Simulation summary

At the DFT (LDA) level, orthorhombic AlGa2P2Sb (Imm2, No. 44) (remark: doubtful: it includes the strain energy of another functional's geometry) shows a heat of formation of -0.30 eV per atom.
According to TPSS, Lu2SiGeO7 (Cm) (remark: doubtful: it includes the strain energy of another functional's geometry) has a heat of formation of -2.94 eV per atom.
According to PBEsol+D3, monoclinic Ca4CdO5 (C2/m, No. 12) (remark: doubtful: it includes the strain energy of another functional's geometry) has a heat of formation of -2.85 eV per atom.
At the TPSS level, monoclinic IrSb2 (P21/c, No. 14) (remark: doubtful: it includes the strain energy of another functional's geometry) shows a heat of formation of -0.35 eV per atom.
At the DFT-HSE06 level, tetragonal YNbO4 (I41/a) shows a heat of formation of -3.37 eV per atom.
According to MS1, tetragonal In3Y6O2 (I4/mmm, No. 139) (remark: doubtful: it includes the strain energy of another functional's geometry) has a heat of formation of -1.43 eV per atom.
At the DFT-PBEsol level, tetragonal RaLi2GeSe4 (I-42m, No. 121) shows a heat of formation of -1.12 eV per atom.
According to PET-OMAD-S (machine-learned potential), Y2AuSi2 (P4/mbm) has a heat of formation of -0.89 eV per atom.
According to DFT-PBEsol, hexagonal SnInSb (P63mc, No. 186) has a heat of formation of -0.01 eV per atom.
According to r²SCAN+D3(BJ)-ATM, Zr2Nb2CN3 (R3m) has a heat of formation of -1.44 eV per atom.
According to DFT-PBEsol, TaV3B4 (Cm) has a heat of formation of -0.86 eV per atom.
At the MACE-MPA-0 (machine-learned potential) level, tetragonal AlGa4Rh (I4/mcm, No. 140) shows a heat of formation of -0.38 eV per atom.
According to DFT-PBEsol, tetragonal Cd2OTe (I-42d, No. 122) has a heat of formation of -0.63 eV per atom.
At the PBEsol+D3(BJ) level, monoclinic AgLiSb2O4 (Pm, No. 6) (remark: doubtful: it includes the strain energy of another functional's geometry) shows a heat of formation of -1.22 eV per atom.
At the r²SCAN+SOC level, monoclinic Mo3TaS4Se4 (Pm, No. 6) (remark: doubtful: it includes the strain energy of another functional's geometry) shows a heat of formation of -0.91 eV per atom.
At the DFT-PBEsol level, VMoF6 (R-3) shows a heat of formation of -2.51 eV per atom.
According to DFT-PBEsol, monoclinic Ni3Pt5Co2 (C2/m, No. 12) has a heat of formation of -0.08 eV per atom.
At the DFT-PBEsol level, orthorhombic CoMn5 (Cmmm, No. 65) (remark: doubtful) shows a heat of formation of -0.05 eV per atom.
At the DFT-r2SCAN level, monoclinic Ca6SeTe5 (C2/m, No. 12) shows a heat of formation of -1.98 eV per atom.
At the DFT-HSE06 level, tetragonal In2CuAgTe4 (I-42m, No. 121) (remark: doubtful: it includes the strain energy of another functional's geometry) shows a heat of formation of -0.42 eV per atom.
At the DFT-r2SCAN level, monoclinic Ac4Se2TeSH4 (C2/m, No. 12) shows a heat of formation of -1.69 eV per atom.
According to PET-OMat-S (machine-learned potential), Pd3Au2Mg (Cmmm) has a heat of formation of -0.37 eV per atom.
At the PET-OMat-S (machine-learned potential) level, rhombohedral Sn4Pt2Ir (R-3m, No. 166) shows a heat of formation of -0.42 eV per atom.
At the DFT-r2SCAN level, Sn2GeSi4C3 (Cm) shows a heat of formation of 0.32 eV per atom.